Computed values

With r2SCAN with HSE06 band edges, we obtain for the Si_P defect in LiBeP (P4/nmm, no. 129) a number of unpaired electrons (q = +1) of 0.00, a number of unpaired electrons (q = 0) of 1 and a number of unpaired electrons (q = -1) of 0.00.
Calculations on β-PbO with r2SCAN+rVV10 yield a heat of formation of -1.27 eV atom⁻¹. Experimentally, it has a formation enthalpy of -218 kJ/mol (298 K, yellow form).